hexagonal La2O3 [P-3m1], N on O's site next to Zr on La's site, charge -2, at a 6-fold site of O, Cs symmetry / PBEsol at r2SCAN's lattice / N–Zr bond length at the defect: 2.079 angstrom